bare Ir(111), surface Ir atom (bonded to H and 9 Ir, and to Si of the adsorbate; 0.2 Å above the adsorbate-free surface's top heavy atom) beside reacted SiH(NMe2)3 (split into C6H18N3Si (on Ir) and H (on Ir)), coverage 0.98 per nm² / RPBE ΔSCF on r²SCAN+rVV10 geometries (remark: its lab check passed, but had no case like this; other products may be lower) / Ir 4f7/2 binding energy (referenced to the Fermi level, calibrated to one measured line): 60.54 eV / Ir 4f7/2 binding energy shift relative to the substrate peak: -0.27 eV
β-Si$_3$N$_4$(0001) with a mixed termination of 6.0 NH$_2$ nm⁻² and 6.0 NH nm⁻², etch step (*N)2(*NH)GeF + HCl(g) → (*N)2GeClF···*NH2 (HCl adding across the Ge-N back bond (to *NH); Ge in place of the reacting Si atom), simulation cell of 1.50 nm² / rev-vdW-DF2//r²SCAN+rVV10 (remark: not checked against measurements; a proton is already shared or passed in the adsorbed state) / adsorption energy ΔE$_{ads}$ of the unreacted species (more negative = more strongly bound): -0.95 eV
gas-phase ion-pair formation e⁻ + mmp → CH3OCH2C(CH3)2⁺ + O⁻ + e⁻, parent molecule: 1-methoxy-2-methyl-2-propoxyl radical / B2GP-PLYP-D3(BJ)//ωB97X-D3(BJ) (remark: not checked against measurements) / 0 K thermochemical threshold energy: 9.06 eV
Si DB with three C nearest neighbours near the interface of SiO$_2$/4H-SiC, polar faces, 0.8 Å into the 4H-SiC from interface 1, the Si face, (0001), of 4H-SiC against SiO2, total charge +1, reaction: Si-H + H in a bond of the channel → bare Si + H2 / HISS + transition-state theory with a kT/h prefactor (remark: one path at one site in one model; the H2 is bound to the site; an end point may not be fully relaxed; the same calculation in HSE06 missed its lab check) / common logarithm of the forward rate coefficient in s⁻¹, with zero-point correction, at 125 °C: 6.1 / common logarithm of the forward rate coefficient in s⁻¹, with zero-point correction, at 400 °C: 9.1 / log10 k_−1 (k_−1 in s⁻¹, reverse step, ZPE-corrected) at 125 °C: 1.0 / log10 k_−1 (k_−1 in s⁻¹, reverse step, ZPE-corrected) at 400 °C: 6.1
W (110), bare, reaction [C4H11O3P]* + Ru(tmm)(CO)3 → [C4H11O3P]Ru(tmm)(CO)2* + CO (Ru(tmm)(CO)3 = tricarbonyl(trimethylenemethane)ruthenium) at a full inhibitor layer of butylphosphonic acid (bound by BuPO3H2 → PC4H10O3* + ½ H2; 5.4 per nm²), less one molecule per cell,, A = 1.48 nm² per cell / rev-vdW-DF2//r²SCAN+rVV10 (remark: not checked against measurements; a structure isn't fully relaxed; from a constrained structure, not a true saddle; the reference layer relaxed to a lower form) / apparent activation energy relative to the separated reactants: 3.87 eV / reaction barrier from the adsorbed state: 4.22 eV
otherwise H-covered Si(110), band of the antisymmetric stretch of H bonded to two Si (one mode per cell) at the reacting site after the step Si2H5* → SiH* + SiH4(g) (at two bonded surface atoms (Si-Si2H5 and Si-H)), 1.3 nm² cell / r²SCAN+rVV10 (remark: not checked against measurements; this method's intensities are noisy on Si and Ge, and weak ones by twofold or more; the product may have lower forms) / IR intensity per cell with the field normal to the surface: 15 km/mol
amorphous InGaZnO_x (In/Ga/Zn molar ratio 1/3/6), H atom (of a hydroxyl; nearest O at 0.969 and 2.54 Å; its O has Ga at 1.99 Å (which has 4 O), Zn at 2.03 Å (4 O), Zn at 2.15 Å (4 O)) at interstitial H (charge +1; as a hydroxyl; nearest metals Ga at 2.4 Å, Zn at 2.4 Å, Zn at 2.6 Å, Ga at 3.2 Å and Zn at 3.4 Å) / LAK on r²SCAN geometries (remark: such values missed their lab check, which had only other elements; a learned potential made the glass) / ²H quadrupole coupling constant C_Q: 0.293 MHz / asymmetry η$_Q$ of the quadrupole coupling tensor: 0.03
reaction AlH2(dmap)* → AlH(dmap)* + H* on Cu(111), dmap: 1-dimethylamino-2-propoxide / harmonic transition-state theory on rev-vdW-DF2 (remark: this method missed its lab check on barriers) / base-10 logarithm of the per-site reverse rate constant in s⁻¹ at 300 °C and unit coverages: 11.0 / log10 γ at 300 °C, γ = reaction probability per gas-surface collision: 0.0
hydrogen interstitial defect in a-Sn-Zn-O, Sn/Zn = 1/1, hydroxyl on Sn and Zn (O–metal distances 2.06 and 2.19 Å in that order), charge -1, closest O to H outside the hydroxyl at 2.02 Å / DFT-r2SCAN (remark: a learned potential made the glass; this method's wavenumbers just missed their lab check) / harmonic vibrational frequency of the O-H stretch: 3710 cm^-1 / length of the O–H bond: 0.965 Å / q$_{Bader}$(H): 0.58 e
reaction Mo(PhEt)2* → Mo(cyclo[C(CHCH3)CHCHCHCHCH])(PhEt)* + H* on Mo(110), PhEt: ethylbenzene / RPBE//rev-vdW-DF2 (remark: this method puts whole depositions too far uphill) / ΔE of reaction with adsorbates at infinite separation: -2.18 eV
an isolated pair of neutral Mn and Pd atoms, lowest electronic state found, spin-unrestricted / scalar-relativistic r²SCAN / ⟨S²⟩(R = 2 Å): 8.89
H2O adsorbed on bare GaN(10-10), coverage 1.01 per nm², reacted: split into OH (on Ga) and H (on N), 1 O-H bond opened / RPBE-D3//r²SCAN+rVV10 (remark: not checked against measurements) / reactive adsorption energy relative to the gas-phase molecule (negative = exothermic): -2.18 eV
gaseous Mo(C2H4)(CO)3, name: tricarbonyl(ethylene)molybdenum / ωB97M-V//ωB97X-D3(BJ) / proportion of Mo 4d character in the vertically ionised molecular orbital: 67 % / proportion of O 2p character in the vertically ionised molecular orbital: 17 % / proportion of C 2p character in the vertically ionised molecular orbital: 13 % / RMS radius of the vertically ionized orbital: 1.7 Å
CO$_2$(ads) on clean Co(0001), not dissociated, surface concentration 1.19E14 cm-2 / r²SCAN+rVV10 (remark: this method missed its lab check) / adsorption energy E$_{ads}$ (negative = exothermic): -0.23 eV
gas-phase reaction Si(NMe2)3(OiPr) → SiH(NMe2)3 + Me2CO / CCSD(T)//PBE0-D3(BJ) (remark: not checked against measurements) / enthalpy of activation at 298 K (one step): 292.2 kJ/mol
missing O atom with 2 H atoms added, near the boundary of amorphous HfO$_2$ on amorphous In$_2$O$_3$, 0.0 angstroms inside the HfO$_2$ (amorphous) from interface 1 / TASK (remark: one site in one model; shallow levels aren't counted; the passivant doesn't stay bonded at the defect; a nearby site is lower; a lower state of another sort isn't counted; its depth differs with its charge) / stable charge state q at E$_F$ = E$_V$ (amorphous In$_2$O$_3$): 4 e / defect charge state with the Fermi level at the conduction band edge of amorphous In$_2$O$_3$: 2 e
amorphous Ga-Zn mixed oxide with a molar Ga-to-Zn ratio of 1:5, Zn atom (bonded to 4 O; 3.85 Å from the defect) at an O vacancy holding one H (charge -1; as H on metal; the missing O was bonded to 4 Zn; nearest metals Zn at 1.4 Å, Zn at 1.6 Å, Zn at 1.8 Å, Zn at 2.2 Å and Zn at 3.6 Å) / LAK on r²SCAN geometries (remark: such values missed their lab check; a learned potential made the glass; metals trap two of the electrons, and in HSE06 such forms are almost never as stable as charge +1; the sign means little, as η is near 1) / electric quadrupole interaction constant C_Q(⁶⁷Zn): 35.5 MHz
Pca2₁ ZrO$_2$ with Y on 6.25% and Nb on 6.25% of the cation sites, (001) epitaxial film, +2% biaxial strain, alloy modeled by one Zr$_{28}$Y$_2$Nb$_2$O$_{64}$ SQS / r²SCAN+rVV10 (remark: not checked against measurements) / a-axis length: 5.381 Å / unit-cell edge b: 5.170 Å / c-axis lattice constant: 5.036 Å
H$_2$(ads) on clean Pt(111), coverage 0.94 per nm², reacted: split into 2 × H (on Pt), 1 H-H bond opened / r²SCAN+rVV10 (remark: this method missed its lab check; other products may be lower) / reactive adsorption energy relative to the gas-phase molecule (negative = exothermic): -1.14 eV
amorphous InGaZnO_x (In/Ga/Zn molar ratio 2/1/1), O atom (bonded to 4 In; 2.70 Å from the defect) at an O vacancy holding one H (charge +1; as H on metal; the missing O was bonded to 3 In and 1 Zn; nearest metals In at 1.9 Å, In at 2.5 Å, Zn at 2.6 Å, In at 2.7 Å and In at 3.3 Å) / DFT-r2SCAN (remark: not checked against measurements; a learned potential made the glass; includes a lasting rearrangement of the glass; without the cell's charged background, about 0.2 eV higher per unit of positive charge; with the core hole its sign may differ) / O 1s binding energy shift without final-state effects, relative to the O average in the defect-free film: 0.31 eV / O 1s binding energy shift without final-state effects, relative to the same atom in the absence of the defect: -0.02 eV
the aqueous cleavage of the Si-O bond of SiF3-OB(OH)3⁻ (a cluster model of borosilicate glass) by water, 3 further explicit waters, in pure water, associative path / r²SCAN-D4/SMD//B3LYP-D4 (remark: this method missed its lab check; the change with temperature is unreliable; rough, as its top isn't a saddle) / log10 of the per-bond transition state theory rate in s⁻¹ at 80 °C in pure H2O: 8.5 / log10 of the per-bond transition state theory rate in s⁻¹ at 160 °C in pure H2O: 7.7
non-polar Pbcn phase of HfO$_2$ with 3.12% of the cations replaced by Sr and 1.56% of the O sites vacant for charge compensation, Hf$_{31}$SrO$_{63}$ SQS supercell, one configuration, matched to the polar phase's (001) plane at -2% biaxial strain, own lowest-energy orientation / HSE06 on r²SCAN+rVV10 geometries (remark: not checked against measurements) / theoretical E$_{gap}$ (counting any defect levels): 5.33 eV
N-doped amorphous In-Zn-O (one N_O, In:Zn = 1:2), O site with Zn–O = 1.96 Å and In–O = 2.22, 2.23, 2.26 Å before defect formation / DFT-r2SCAN (remark: a learned potential made the glass; not checked against measurements, and a related check on crystals missed; a single hole may be bound too weakly; one site in one model) / effective correlation energy U: 0.34 eV
aqueous-phase hydrolysis of the Si-Sn linkage by water in the SiH$_3$-SnH$_3$ cluster representing SiGeSn, extra explicit H2O: 3, medium: pure water, mechanism: direct with no adduct / r²SCAN-D4/SMD//B3LYP-D4 (remark: this method missed its lab check) / Gibbs energy change ΔG for forming the prereaction complex from the separated reactants at 25 °C: 21.0 kJ/mol / ΔG(separated reactants → TS1) at 25 °C for Si–Sn cleavage with Si–O formation and H transfer: 67.0 kJ/mol / free energy at 25 °C of the bond-cleaved intermediate with a new group on the centre, relative to the isolated reactants: 42.0 kJ/mol / Gibbs energy ΔG at 25 °C of transition state 2 (2 hydrogen transfers) referenced to infinitely separated reactants: 55.5 kJ/mol / free energy of the product complex with respect to the isolated reactants at 25 °C: -30.0 kJ/mol